Simulation summary

Task: estimate the HSE06 result for the Mg-H pair (Mg(Al)–Hᵢ) in corundum (Al₂O₃) (charge +1, spin 1/2, about C1 symmetry, nucleus: H with 1 O at 0.99 Å, part of the defect, 2.35 Å from the atom with the most spin) (remark: this charge is never the stable one).
Answer: isotropic ¹H hyperfine coupling a 0.25 MHz, axial ¹H hyperfine coupling b (A∥ = a + 2b) 4.62 MHz and net spin on the atom (in its Voronoi cell) 0.000 electrons

Task: estimate the HSE06 result for the vacancy-H pair (Vac(Si)–Hᵢ) in α-quartz SiO₂ (charge +1, spin 1, about C1 symmetry, nucleus: H with 1 O at 0.96 Å, part of the defect, 2.85 Å from the atom with the most spin).
Answer: isotropic ¹H hyperfine coupling a -0.13 MHz, axial ¹H hyperfine coupling b (A∥ = a + 2b) 3.84 MHz and net spin on the atom (in its Voronoi cell) 0.003 electrons

Task: estimate the PBEsol on HSE06 geometries result for the vacancy-H pair (Vac(Si)–Hᵢ) in 4H-SiC (4H polytype, charge -1, spin 1, on the hexagonal site of Si, about C3v symmetry, nucleus: H with 1 C at 1.10 Å, part of the defect, 2.49 Å from the atom with the most spin).
Answer: isotropic ¹H hyperfine coupling a -0.41 MHz, axial ¹H hyperfine coupling b (A∥ = a + 2b) 0.66 MHz and net spin on the atom (in its Voronoi cell) 0.041 electrons